First-principles data

When Al4Au7PtHf4 (space group F-43m) (far pair) is calculated with vdW-DF-cx, the electronic density of states near the Fermi level (within about 0.4 eV) is 0.314 states/eV per atom.
When a neutral vanadium monovacancy in PtRhV2 (space group Cmmm) (32-atom cell, from the pure elements) is calculated with PBEsol, the E_form is 2.67 eV.
When the ordered Cd0.6Hg0.4S0.2Te0.8 (11-20) surface (space group R3m) (4.5 Å film) is calculated with PBEsol, the calculated bandgap energy is 1.72 eV.
When Pt14NbHf (space group Cmmm) is calculated with r2SCAN, the ΔEf is -0.50 eV per atom.
We ran HSE06 on a (10-10) film of GdPdSb (about 8 Å thick, with Ni for the outermost Pd) and found that its largest atomic spin magnetic moment is 7.130 μ_B.
We ran HSE06 on Ag4Ca2Ba2TeS3F4 (space group I4mm) and found that its crystal density is 5.547 g cm⁻³, its avg. NN distance rNN is 2.574 Å, its unit-cell edge length a is 5.911 Å, its c-axis length is 18.61 Å, its mean nearest-neighbour (NN) distance of tellurium for a coordination number of 4 is 2.835 Å and its mean nearest-neighbour (NN) distance of sulfur for a coordination number of 4 is 2.697 Å.
We ran PBEsol on a neutral ruthenium-on-zirconium antisite defect in Ga8RuZr2 (space group P4/mmm) (44-atom cell, from the pure elements) and found that its E_form is 2.90 eV.
When Sn substituting for In (site 2 of 2) in CdIn2Se4 (space group Fmm2) (1 in 8) is calculated with HSE06 (remark: doubtful: it includes the strain energy of another functional's geometry), the substitution energy E_sub is 1.51 eV.
We ran OFR2 on the neutral boron self-interstitial in r-boron nitride (50-atom cell, B-rich) (remark: doubtful: it includes the strain energy of another functional's geometry) and found that its E_form is 6.34 eV.
We ran PET-OMat-S (machine-learned potential) on GaAg2S3 (space group Cc) and found that its lowest optical phonon frequency at Γ (imaginary shown as negative) is 36.53 1/cm.
We ran r2SCAN on Si substituting for Ga in Y2PdGa (space group P4/mmm) (1 in 8) and found that its unit-cell edge length a is 3.503 Å, its c-axis length is 7.202 Å, its doped-site bond distance d_avg, averaged over the 8 nearest neighbours is 3.057 Å and its atomic volume change ΔΩ/Ω0 is -0.289 %.
When Ta5W4Mo (space group P4/mmm) is calculated with PET-OMAD-S (machine-learned potential), the shear modulus (VRH average) is 58.32 GPa, the polycrystalline Young's modulus (Hill) is 161.3 GPa, the c11 is 310.1 GPa, the c12 is 188.3 GPa, the c13 is 188.3 GPa and the c33 is 312.7 GPa.
We ran r2SCAN on a (11-20) thin film of VScB4 (about 8 Å thick) and found that its work function Φ is 4.58 eV.
We ran HSE06+D3(BJ) on Sn3TaS8 (space group P-3m1) and found that its electronic density of states near the Fermi level (within about 0.4 eV) is 0.132 states/eV per atom.
When a 2D sheet of PoHgSe2 (space group C2/m) (1 layer) is calculated with HSEsol, the VBM depth below vacuum is 5.91 eV.
We ran PBEsol on iron at the molybdenum position in MoHf2O6 (space group P-1) (1 in 4) and found that its total magnetic moment per cell is 8 μ_B and its largest atomic spin magnetic moment is 3.416 μ_B.
When nickel at the cobalt position in CoIrZrMg (space group F-43m) (1 in 8) is calculated with PBEsol, the electronic density of states near the Fermi level (within about 0.4 eV) is 0.478 states/eV per atom, the spin polarization around the Fermi energy is 3.25 % and the largest atomic spin magnetic moment is 0.213 μ_B.
We ran SCAN on In2NbVO8 (space group I-4) and found that its volume per atom is 11.2 Å^3/atom.
We ran PBEsol on neutral hydrogen in an interstitial position in FeZr (space group Pm-3m) (32-atom cell) (remark: doubtful) and found that its total magnetic moment per cell is 0.469 μ_B.
We ran r2SCAN+SOC on a neutral silver-on-lanthanum antisite defect in AgRh4La2As3 (space group P-4m2) (30-atom cell, from the pure elements) (remark: doubtful: it includes the strain energy of another functional's geometry) and found that its E_form is 3.27 eV.
When antimony at the selenium position (2-fold site) in PbSe3 (space group Pnma) (1 in 24) is calculated with r2SCAN, the calculated HOMO-LUMO energy gap ΔEHL is 0.000 eV.
When PtNbGe (space group Pnma) is calculated with PBEsol, the ΔEf is -0.59 eV per atom.
When Ag substituting for Mg in Mg2C3 (space group Pnnm) (1 in 16) is calculated with LDA (remark: doubtful: the moment doesn't fit the electron count, so bands are partly filled on this k-mesh), the total magnetic moment per cell is 0.662 μ_B and the largest atomic spin magnetic moment is 0.090 μ_B.
When the Al2InPSb2 (11-20) surface (space group P3m1) (4.3 Å film) is calculated with MS-B86bl (remark: doubtful: it includes the strain energy of another functional's geometry), the E_surf is 0.34 J/m^2.